Simulation summary

compound & space group & functional & result \\
\hline
Ti6O & P-31c & isotropic Eliashberg theory in r2SCAN & superconducting transition temperature from isotropic Eliashberg theory 0.9 K \\
Hf2CP & P6_3/mmc & r²SCAN & density 10.95 g/cm3; formation energy with respect to competing phases 25 meV atom⁻¹; cohesive energy 7.17 eV/atom; total density of states (TDOS) at EF 0.37 per eV per atom \\
Hf2CN & R-3m & r²SCAN & TDDFT absorption depth at 30.4 nm 6.6 nm; TDDFT absorption depth at 58.4 nm 7.2 nm; TD-DFT reflectivity R at λ = 30.4 nm 3.48 %; TD-DFT reflectivity R at λ = 58.4 nm 23.3 % \\
Ag2SiO3 & Cmc2_1 & DD-r2SCANH with spin-orbit coupling & energy by which the lowest direct gap exceeds the band gap with the DD-r2SCANH functional 0.30 eV \\
Mn5O8 & C2/m & r2SCAN+U & thermal-conductivity-weighted median phonon mean free path Λ50 at room temperature (Boltzmann transport, r2SCAN with Hubbard U) 50.8 nm; relative weight of four-phonon processes in the scattering of heat-conducting phonons at room temperature (r2SCAN+U Boltzmann transport) 4.9 % \\
La3Mg7In4 intermetallic & C2/m & r2SCAN+rVV10 & density 4.75 g/cm3; formation energy with respect to competing phases 12 meV atom⁻¹; cohesive energy 2.96 eV/atom; total density of states (TDOS) at EF 0.35 per eV per atom \\
chromium tantalum oxide (CrTaO4) & I4_1md & r2SCAN+U & highest magnetic moment on any atom 2.44 μB; saturation magnetisation μ_0M_s 0.00 T; energy of the lowest non-ferromagnetic order relative to the ferromagnetic state -1 meV per magnetic atom \\
orthorhombic Y2TiO5 & Pnma & r²SCAN & electronic contribution to the dielectric constant from r2SCAN 4.14 \\